Computed values

crystal	symmetry	method	density [g/cm³]	energy above competing phases [meV/atom]	cohesive energy [eV/atom]
ordered Mg₀.₅Cd₀.₅Se	P4̄m2, tetragonal	r²SCAN+rVV10	4.50	14	3.22